{"formula": "Si vacancy with added H near the interface of nitrided SiO2 on 4H-SiC(11-20)", "case": "distance 2.2 Å from interface 1 into 4H-SiC", "xc": "HSE06", "remark": "one site in one model; this method missed its lab check", "isotropic hyperfine constant a_iso for C-13 on the atom carrying the most spin, charge state -2 [MHz]": 110.5}
{"formula": "polar orthorhombic (Pca21) Hf0.5Zr0.5O2 with Sn on 6.25% of the cation sites", "case": "Hf15Zr15Sn2O64 SQS supercell, one configuration, matched to the polar phase's (001) plane at 0% biaxial strain, own lowest-energy orientation", "xc": "GGA-PBEsol", "remark": "not checked against measurements", "short lattice constant of the pseudocubic cell [Å]": 5.033, "middle pseudocubic lattice parameter [Å]": 5.059, "longest pseudocubic lattice parameter [Å]": 5.248}
{"formula": "reconstructed β-Si3N4(0001) surface, free of adsorbates", "case": "one impact of a neutral 25 eV Ar atom, normal incidence, aimed at a point 0.1 Å from the middle of the widest gap between the top atoms, trajectory passing 0.24 Å from N 1.7 Å below the top and 1.54 Å from Si 1.9 Å below the top, slab at 0 K, at peak force on the projectile", "xc": "PBEsol on r2SCAN geometries", "remark": "not checked against measurements; one trajectory, not a mean", "potential energy relative to the slab at rest and the projectile at infinity [eV]": 9.47}
{"formula": "HfZrO4", "sg": "Pc", "case": "La on Hf's site next to Y on Hf's site, polar orthorhombic phase, Hf and Zr in alternate (001) planes, charge -1, spin 1/2, about C1 symmetry, nucleus: O with 2 Hf at 2.05 to 2.14 Å and 1 Zr at 2.16 Å, 4.58 Å from the atom with the most spin", "xc": "HSE06", "remark": "this charge is never the stable one", "oxygen-17 hyperfine interaction tensor eigenvalue closest to zero [MHz]": 0.13, "¹⁷O principal hyperfine coupling constant (middle by magnitude) [MHz]": 0.23, "¹⁷O principal hyperfine coupling constant (largest in magnitude) [MHz]": -11.7, "core-polarization contribution to the ¹⁷O isotropic hyperfine coupling constant [MHz]": 3.29}
{"formula": "Rh", "sg": "Fm-3m, no. 225", "case": "(111) cleavage through a layer of interstitial H, hydrogen sheet concentration 5.33/nm², equivalent to 1 in every 3 primitive planar cells, neutral supercell, split at an interlayer distance of 2.19 Å", "xc": "RPBE on rescaled r2SCAN geometries", "remark": "not checked against measurements; may be of another magnetic state", "relaxed cleavage energy (sum over both faces) [J/m2]": 3.04}
{"formula": "the reaction Ru(CH2CHCHCH2)(PhEt)* → Ru(CH2CHCHCH2)* + PhEt* on Ru(10-15) precovered with 5.9 NH per nm²", "case": "1.69 nm² cell, PhEt: ethylbenzene", "xc": "RPBE//rev-vdW-DF2", "remark": "the barrier may be far too high, as the path may not begin at the reactant's lowest pose; the layer rearranges into a higher form than its reference, and a lower one may exist; the search may have missed a lower arrangement of the layer", "transition-state energy relative to the gas-phase reactant [eV]": 0.82}
{"formula": "surface step MoOCl3* + Si* → MoOCl2* + SiCl* on an Mo(110) slab carrying 10.7 preadsorbed Si atoms per nm²", "case": "simulation cell of 1.12 nm² in the surface plane", "xc": "r2SCAN+rVV10//rev-vdW-DF2", "remark": "the same calculation in rev-vdW-DF2 missed its lab check on clean surfaces' barriers; the surface itself rearranges; an adsorbed state may be short-lived", "activation energy relative to the separately adsorbed reactants [eV]": 0.44}
{"formula": "amorphous In-Ga-Zn oxide (In:Ga:Zn = 2:3:1)", "case": "nearest metal to an H on metal at an O vacancy holding one H (charge +1)", "xc": "LAK ΔSCF on r2SCAN geometries", "remark": "not checked against measurements; a learned potential made the glass; some sites include a lasting rearrangement of the glass", "Ga 2p XPS BE shift variability between sites where the probed atom is Ga (1 SD, n = 20) [eV]": 0.29}